hybrid DFT (HSE06) predicts that a substitutional tantalum impurity at the tungsten site paired with a substitutional nitrogen impurity at the selenium site in 2H-WSe₂ in P6₃/mmc, hexagonal (2H polytype, at the measured lattice, charge 0, Cs symmetry, local vibrational mode: the highest of 4) has a mode frequency (harmonic) of 624 cm^-1.

DFT (r2SCAN) predicts that Pca2₁ HfO₂ with 12.5% Sc on cation sites, compensated by vacancies on 3.12% of O sites (in-plane lattice fixed to the polar phase's (111) plane at -2% biaxial strain, most stable orientation of this phase, one Hf₂₈Sc₄O₆₂ special quasirandom structure) (remark: not checked against measurements) has a smallest of the three pseudocubic lattice parameters of 5.021 angstrom, a bpc (apc ≤ bpc ≤ cpc) of 5.049 angstrom and a largest of the three pseudocubic cell lengths of 5.172 angstrom.